Calculated properties

1. ilmenite-type ZnSiO3 [R-3], +2.4% uniaxial strain along [0001]: SOGGA E_strain 4.132 meV per atom, uniaxial stress (tension positive) 6.427 GPa
2. Ag₂RuO₂F₄ [No. 12], biaxially strained by -2% in the (010) plane: PET-OMat-S (machine-learned potential) (remark: doubtful: it relaxed to a cell whose proportions differ from the given one's by over 8%) E_strain 0.629 meV per atom, mean in-plane normal stress in the tension-positive convention -0.312 GPa
3. V3PdCu [I4mm], +3% biaxial strain in the (001) plane, other dimensions held: PET-OMat-S (machine-learned potential) E_strain 27.53 meV per atom, mean in-plane normal stress in the tension-positive convention 10.26 GPa
4. Al3Ga3S6TeSe2 [Cm], +3% biaxial strain in the (001) plane: PET-OMAD-S (machine-learned potential) E_strain 8.734 meV per atom, mean in-plane normal stress in the tension-positive convention 1.900 GPa
5. Al₄NiLa₂Ge₂ [No. 139], (100) in-plane biaxial strain of +2.4%, no out-of-plane cell relaxation: PET-OMat-S (machine-learned potential) E_strain 12.45 meV per atom, mean in-plane normal stress in the tension-positive convention 3.906 GPa
6. gamma-Nb₄N₃ [No. 139], ε_[110] = +0.75%, uniaxial: PET-OMat-S (machine-learned potential) E_strain 0.643 meV per atom, uniaxial stress (tension positive) 2.183 GPa
7. Ag6SeO6 [R-3], -2% biaxial strain in the (11-20) plane: PET-OMat-S (machine-learned potential) E_strain 2.681 meV per atom, mean in-plane normal stress in the tension-positive convention -1.470 GPa
8. CoCeGeH [No. 129], (110) in-plane biaxial strain of -2.4%, no out-of-plane cell relaxation: DFT (r2SCAN) E_strain 14.88 meV per atom, mean in-plane normal stress in the tension-positive convention -6.694 GPa